DFT results

InGaZnO₄ (amorphous, low density, 5.53 g/cm³), Zn atom (bonded to 4 O; 3.67 Å from the defect) at an O vacancy holding one H (charge -1; as H on metal; the missing O was bonded to 3 In and 1 Zn; nearest metals In at 1.7 Å, Zn at 2.0 Å, In at 2.5 Å, In at 2.7 Å and In at 2.8 Å)
functional: HSE06 on r2SCAN geometries
remark: such values missed their lab check; a learned potential made the glass; it may ionize in a larger cell; metals trap two of the electrons, and in HSE06 such forms are almost never as stable as charge +1
C_Q(⁶⁷Zn): 24.1 MHz

amorphous In-Zn oxide (In:Zn = 1:1), Zn atom (bonded to 4 O; 3.53 Å from the defect) at an O vacancy (charge +2; the missing O was bonded to 3 In and 1 Zn; nearest metals Zn at 2.1 Å, In at 2.4 Å, In at 2.6 Å, In at 2.7 Å and Zn at 2.8 Å)
functional: r2SCAN
remark: such values missed their lab check; a learned potential made the glass
C_Q(⁶⁷Zn): 33.4 MHz
ηQ: 0.89

a-InZnO (In:Zn = 1:3), Zn atom (bonded to 4 O at 1.94 to 2.02 Å) (the 2nd highest in coupling of 3 such), no defects, quench #4
functional: r2SCAN
remark: such values missed their lab check; a learned potential made the glass
C_Q(⁶⁷Zn): 16.2 MHz
ηQ: 0.89